DFT results

gaseous Ni(iPr-dad)2, iPr-dad: 1,4-diisopropyl-1,4-diazabutadiene
functional: ωB97M-V//PBE0-D3(BJ)
remark: spin-contaminated
energy of the broken-symmetry triplet relative to the broken-symmetry singlet: 23.9 kJ/mol